Computed values

* HgSSe$_{2}$Zn$_{2}$(010) surface [Cm, no. 8], thickness t = 4.0 Å: HISS calculated E$_{g}$^dir 3.232 eV
* AgZnGaTe3 [Cm], (010) surface, 6.5 Å film: HSE12 calculated E$_{g}$^dir 2.119 eV